DFT results

r²SCAN gives an O atom (bonded to 2 In and 2 Zn; to 2 In and 3 Zn without the defect; 2.68 Å from the defect) at interstitial H (charge -1; as a hydroxyl; nearest metals Zn at 2.4 Å, Zn at 2.5 Å, In at 2.9 Å, Zn at 3.0 Å and In at 3.1 Å) in a-InZnO (In:Zn = 1:2) (remark: such values missed their lab check; a learned potential made the glass; it may ionize in a larger cell; metals trap two of the electrons, and in HSE06 such forms are almost never as stable as charge +1; includes a lasting rearrangement of the glass) a ¹⁷O QCC (C_Q) of 1.28 MHz and a quadrupolar asymmetry parameter η<sub>Q</sub> of 0.71.
LAK on r²SCAN geometries predicts that an O atom (bonded to 4 In; 3.88 Å from the defect) at interstitial H (charge -1; as a hydroxyl; nearest metals In at 2.6 Å, In at 2.7 Å, In at 2.7 Å, In at 2.9 Å and In at 3.5 Å) in amorphous In<sub>2</sub>O<sub>3</sub> (remark: such values missed their lab check; a learned potential made the glass; it may ionize in a larger cell; metals trap two of the electrons, and in HSE06 such forms are almost never as stable as charge +1; includes a lasting rearrangement of the glass) has a ¹⁷O QCC (C_Q) of -1.52 MHz.